Computed values

## zinc blende SiGe, H interstitial, ordered alloy, 0 charge state, total spin 1/2, near-C3v symmetry
HSE06 results
remark: this charge is never the stable one; probably depends on the cell's size; sensitive to the k-mesh
combined contribution of all germanium atoms to the net spin magnetisation: 0.57 electrons
combined contribution of all hydrogen atoms to the net spin magnetisation: 0.06 electrons
combined contribution of all silicon atoms to the net spin magnetisation: 0.37 electrons

## clean NiSi(010) (Pnma setting, b the shortest axis), C atom (in CO; bonded to O, and to Ni of the surface) of reacted Ni(CO)4 (split into C3NiO3 (on Ni and Si) and CO (on Ni)), at a coverage of 0.89/nm²
PBEsol ΔSCF on r²SCAN+rVV10 geometries results
remark: its lab check passed, but had no case like this; the thin slab distorts; the surface is metastable, as it has a lower form; other products may be lower
binding energy of the C 1s photoemission line (zero at the Fermi level, calibrated using one measured line): 286.25 eV

## rutile SnO2 (P42/mnm), N on O's site next to N on O's site, in its lowest form at each charge
HSE06 results
remark: the supercell may bias an open shell's anisotropy; its two charges lie on unlike sites or axes; not checked against measurements
thermodynamic transition level ε(+2/0) relative to the valence band maximum at a hydrostatic volumetric strain of -1.5%: 1.976 eV
thermodynamic transition level ε(+2/0) relative to the valence band maximum at a hydrostatic volumetric strain of +1.5%: 1.978 eV
thermodynamic transition level ε(+2/0) relative to the valence band maximum under -2% biaxial strain in the (001) plane: 2.080 eV
thermodynamic transition level ε(+2/0) relative to the valence band maximum under +2% biaxial strain in the (001) plane: 1.924 eV
(+2/0) charge transition level above the VBM at -1% strain under uniaxial stress along [100], most favorable defect orientation: 2.004 eV
(+2/0) charge transition level above the VBM at +1% strain under uniaxial stress along [100], most favorable defect orientation: 1.988 eV

## α-quartz SiO2 (P3_221), defect pair of the H interstitial and Mg replacing Si, total magnetic moment 1 μB for q = 0 and 0 μB for q = -1
r²SCAN results
remark: such barriers missed their lab check, and real ones can be far lower
activation barrier for capture of a hole at charge -1, Marcus model: 0.06 eV

## amorphous mixed oxide of indium, gallium and zinc in the atomic proportions 1:1:4, In atom (bonded to 5 O at 2.02 to 2.26 Å), quenched sample no. 2, free of defects
HSE06 on r²SCAN geometries results
remark: such values missed their lab check, which had only other elements; a learned potential made the glass
¹¹⁵In C_Q: -172 MHz

## amorphous mixed oxide of indium, gallium and zinc in the atomic proportions 2:1:1, Ga atom (neighbours O at 1.91, 1.95, 1.98 and 2.02 Å; H at 1.67 Å; nearest metal Ga at 2.89 Å; 1.67 Å from the defect) at an O vacancy holding one H (charge +1; as H on metal; the missing O was bonded to 2 Ga and 1 Zn; nearest metals Ga at 1.9 Å, Zn at 1.9 Å, Ga at 2.4 Å, Ga at 2.4 Å and Ga at 3.4 Å)
HSE06 ΔSCF on r²SCAN geometries results
remark: not checked against measurements; a learned potential made the glass; without the cell's charged background, about 0.2 eV higher per unit of positive charge
Ga 2p core-level shift (CLS) from the mean Ga binding energy in the pristine film: 0.49 eV

## CoSi2 (Fm-3m), vacancy-mediated migration of Ti, substituting for Co, as a complex with a vacant Co site
RPBE on r²SCAN geometries results
remark: the same calculation in r2SCAN missed its lab check; an upper bound
Q at fixed vacancy concentration: 1.12 eV

## W (Im-3m), slip by 1/2[11-1] on (112)
RPBE on r²SCAN geometries results
remark: not checked against measurements
γ_usf with in-plane atomic positions held fixed and relaxation along the plane normal: 1768 mJ/m²

## Mo2N (I4_1/amd), self-supporting film (orientation (101), thickness 0.75 nm), atomic layers: 12, termination: Mo on both faces, as-cut spacing to next Mo/N layer: 0.94 Å
r²SCAN results
relaxed interlayer spacing d_1,2 (layers numbered from the top): 0.760 Å
interplanar spacing after geometry optimisation (planes 2 and 3 from the top, negative owing to their interchange): -0.060 Å
relaxed interlayer spacing d_3,4 (layers numbered from the top): 0.948 Å

## polar Pca2_1 Hf0.5Zr0.5O2(111) slab between the (0001) faces of two ruthenium electrodes shorted together, 6 cation planes thick, ordered alloy, hcp Ru strained to fit the film, abrupt single-domain model, polarization counted from cubic fluorite, with 1/2 N added for each outermost cation at its top interface, polarized toward the top interface, at the interface that the polarization points away from
r²SCAN+rVV10 results
remark: not checked against measurements
number of contacts per unit area between film Hf and electrode Ru atoms: 15.5 per nm²
length of the shortest contact between hafnium in the film and ruthenium in the electrode: 2.99 Å
average contact length d_avg from hafnium in the film to ruthenium in the electrode: 3.43 Å

## surface reaction CHCCH(a) → CHCC(a) + H(a) on the N termination of ε-TaN(10-11)
r²SCAN+rVV10//rev-vdW-DF2 results
remark: the same calculation in rev-vdW-DF2 missed its lab check
E_TS − E_IS, with the adsorbed reactant as initial state: 0.87 eV

## (0001) surface of β-Si3N4 with NH2 and NH coverages of 6.0 and 6.0 nm⁻², Ru atom (in C8H8O2Ru; bonded to 6 C, and to N of the surface) of the adsorbed product of the step Ru(chd)(CO)3 → Ru(chd)(CO)2* + CO (chd = 1,3-cyclohexadiene), at a coverage of 0.67/nm²
HSE06 ΔSCF on r²SCAN+rVV10 geometries results
remark: not checked against measurements; the product may have lower forms; less sure for a transition metal in a compound
core-level Ru 3d5/2 binding-energy shift (relative to Ru bonded to 7 C in gaseous Ru(chd)(CO)3): -2.38 eV

## bixbyite In2O3 (Ia-3), defect pair of the H interstitial and C replacing O, charge -1, C1 symmetry, atom: the defect's H, with 1 C as neighbours
r²SCAN results
highest local vibrational mode (LVM) frequency with only this atom allowed to move: 2933 cm-1
second-highest vibrational wavenumber from the single-atom partial Hessian (all other atoms frozen): 911 cm-1
lowest principal Einstein frequency of the atom with the rest of the lattice held fixed: 635 cm-1

## the reaction Ni(tmeda)Cl2* + AlI2* → Ni(tmeda)Cl* + AlClI2* on Al/Ni-terminated NiAl(110), tmeda: tetramethylethylenediamine
r²SCAN+rVV10//rev-vdW-DF2 results
remark: this method puts whole depositions too far uphill; a pose with a barely broken bond is lower
reaction energy with each species adsorbed separately: -0.87 eV

## W segregated to the Σ7 (21-30)[0001] symmetric tilt GB in hexagonal close-packed Ru, taking the place of ruthenium atoms, 3.28 solute atoms per square nanometre
r²SCAN + Landauer transport results
remark: this method missed its lab check on pure metals' clean boundaries; may not be converged
segregation-induced change in GB specific resistance: 0.121 fΩ m²
resistance-area product: 0.697 fΩ m²
1 − T̄ (T̄ = mean electron transmission probability): 50.5 %
Landauer conductance per unit area: 0.7248 ×10¹⁵ S/m²

## Mo (110), bare, MoO2Cl2 adsorbed on a full inhibitor layer of trichloro(propyl)silane (bound by Si(nPr)Cl3 → SiC3H7* + 3 Cl*; 2.0 per nm²), 1.54 nm² periodic slab model
r²SCAN+rVV10 results
remark: not checked against measurements; it binds more strongly between the inhibitors
molecular adsorption energy, E(surface + molecule) − E(surface) − E(molecule): -0.61 eV

## amorphous ternary oxide containing gallium and zinc in a mole ratio of 2 to 1, Ga atom (with a share of the trapped electrons; neighbours O at 1.84, 1.89 and 2.01 Å; nearest metal Ga at 2.42 Å; 2.49 Å from the defect) at an O vacancy holding one H (charge -1; as H on metal; the missing O was bonded to 3 Ga; nearest metals Ga at 1.8 Å, Ga at 2.4 Å, Ga at 2.5 Å, Ga at 2.6 Å and Zn at 3.0 Å)
r²SCAN ΔSCF results
remark: not checked against measurements; a learned potential made the glass; metals trap two of the electrons, and in HSE06 such forms are almost never as stable as charge +1; without the cell's charged background, about 0.2 eV higher per unit of positive charge
Ga 2p core-level shift (CLS) from the mean Ga binding energy in the pristine film: -0.53 eV

## surface decomposition of CH4* to CH3* + H* on the Si termination of tetragonal-phase MoSi2(112)
optB88-vdW//rev-vdW-DF2 results
remark: the same calculation in rev-vdW-DF2 missed its lab check
E_TS − E_IS, with the adsorbed reactant as initial state: 1.55 eV
E_TS relative to the gas-phase reactant: 1.37 eV

## (110)-cut slab of B1-ZnO (Fm-3m) with 9 cationic layers and vacuum on both sides, clean surface
r²SCAN+rVV10 results
remark: not checked against measurements
cation-plane spacing d(1–2), numbered from the outermost plane, mean of top and bottom: 1.293 Å
cation-plane spacing d(2–3), numbered from the outermost plane, mean of top and bottom: 1.634 Å
cation-plane spacing d(3–4), numbered from the outermost plane, mean of top and bottom: 1.460 Å
cation-plane spacing d(4–5), numbered from the outermost plane, mean of top and bottom: 1.521 Å

## otherwise Cl-covered Si(001)-2×1, reaction SiCl2(g) → SiCl2* (addition to dangling bonds; the Si atom bridges the two sites) at the two atoms of one dimer (bare Si and bare Si), 2.36 nm² cell
r²SCAN+rVV10 results
remark: not checked against measurements; one of the step's bonds has already formed
E_ads before reaction (negative = bound): -1.69 eV

## PdSi (Pnma), Si vacancy
PBEsol + dilute-defect thermodynamics results
remark: the same calculation in r2SCAN missed its lab check on diffusion in compounds
apparent activation energy of defect formation at 300 °C in the perfectly stoichiometric compound: 0.95 eV
effective formation energy at 300 °C with 0.2 at.% excess Pd: 0.14 eV
effective formation energy at 300 °C with 0.2 at.% excess Si: 1.77 eV

## the gas-phase reaction MoO2Br → MoO2 + Br
a collision-limit estimate on r²SCAN-D4//PBE0-D3(BJ) with Lindemann falloff results
remark: not checked against measurements
log10 of the upper limit to the rate constant in s⁻¹ at 300 °C in 100 Pa of N2: -22.4

## gaseous cyclo[C(CH(CH3)2)CH2CH2CH(CH3)CH2CH]
PBE0-D3(BJ) results
dipole moment μ: 0.20 D
ε_HOMO: -6.56 eV
calculated HOMO–LUMO energy gap: 6.39 eV
vibrational zero-point energy: 679.7 kJ/mol
standard absolute entropy, 298 K: 424 J/(mol K)

## monoclinic HfO2, Ti interstitial, charge +1, spin 1/2, about Ci symmetry, nucleus: O with 1 Ti at 2.05 Å and 3 Hf at 2.08 to 2.19 Å, 2.05 Å from the atom with the most spin, mean of 2 alike
DD-PBE0 on HSE06 geometries results
¹⁷O isotropic hyperfine coupling constant: 1.38 MHz
¹⁷O axial hyperfine parameter b with A∥ = a + 2b: -1.91 MHz
¹⁷O quadrupole coupling constant: 0.60 MHz
atomic spin population (Voronoi partitioning): 0.019 electrons